{"compound": "Co5Fe", "space_group": "Cmmm", "system": "on the lattice of Cu5Fe", "method": "r2SCAN+rVV10", "density of states within about 0.2 eV of the Fermi level [states/eV per atom]": 0.608, "spin polarisation near the Fermi level [%]": -55.91, "largest spin moment on one atom [μB]": 3.026}
{"compound": "BaSBr", "space_group": "C2/m", "method": "hybrid DFT (HSE06)", "calculated smallest direct gap [eV]": 3.047}
{"compound": "Fe₂TiSi", "space_group": "Fm-3m", "system": "at the lattice parameters of TiFe₂Ge", "method": "PET-OMat-S (machine-learned potential)", "shear modulus (Hill average) [GPa]": 127.1, "Young's modulus (Hill average) [GPa]": 308.5, "elastic constant C11 [GPa]": 369.8, "elastic constant C12 [GPa]": 84.12, "elastic constant C44 [GPa]": 117.6, "Poisson's ratio (Hill average)": 0.213}
{"compound": "ZrTiPd2Si2", "space_group": "R3m", "system": "+2.4% biaxial strain in the (11-20) plane", "method": "r2SCAN+rVV10", "hole mass (harmonic mean over directions) [m_e]": 0.667, "energy relative to the unstrained cell [meV/atom]": 15.84, "mean in-plane stress, positive in tension [GPa]": 5.834}
{"compound": "C₂H₇N₃O₂", "space_group": "P-1", "system": "pressure: 3 GPa", "method": "MS1", "remark": "doubtful", "hole mass (harmonic mean over directions) [m_e]": 2.968}
{"compound": "Ir₂Co₅", "space_group": "C2/m", "method": "PET-OMat-S (machine-learned potential)", "shear modulus (Hill average) [GPa]": 117.0, "Young's modulus (Hill average) [GPa]": 240.9, "Poisson's ratio (Hill average)": 0.029, "longitudinal speed of sound in a polycrystal [km/s]": 4.205, "transverse speed of sound in a polycrystal [km/s]": 2.928, "elastic Debye temperature [K]": 416.1}
{"compound": "CoIrRu", "space_group": "P3m1", "method": "DFT (PBEsol)", "formation energy [eV/atom]": 0.0}
{"compound": "Mg3Pt2In2", "space_group": "R-3m", "system": "on the lattice of Mg3Ni2In2", "method": "DFT (PBEsol)", "elastic constant C33 [GPa]": 176.2, "elastic constant C44 [GPa]": 31.98, "Poisson's ratio (Hill average)": 0.379, "longitudinal speed of sound in a polycrystal [km/s]": 4.415, "transverse speed of sound in a polycrystal [km/s]": 1.948, "elastic Debye temperature [K]": 252.8}